Task: estimate the HSE06 on r²SCAN geometries result for a Zn atom (neighbours O at 1.88, 1.92, 2.03 and 2.16 Å; nearest metal In at 3.09 Å; 3.86 Å from the defect) at an O vacancy (charge +2; the missing O was bonded to 3 In and 1 Zn; nearest metals In at 2.4 Å, In at 2.6 Å, Zn at 2.8 Å, In at 3.2 Å and Zn at 3.3 Å) in low-density non-crystalline InGaZnO4 (mass density 5.24 g/cm³) (remark: such values missed their lab check; a learned potential made the glass; includes a lasting rearrangement of the glass; the sign means little, as η is near 1).
Answer: quadrupole coupling C_Q of ⁶⁷Zn -30.9 MHz and field-gradient asymmetry η 0.97